DFT results

orthorhombic PuPb (Cmmm) was studied in r2SCAN, where its D(E) averaged from about 0.4 eV below to about 0.4 eV above E_F equals 1.762 states/eV per atom, its spin polarization near the Fermi level equals 82.15 % and its maximum spin magnetic moment on a single atom equals 5.548 Bohr magnetons.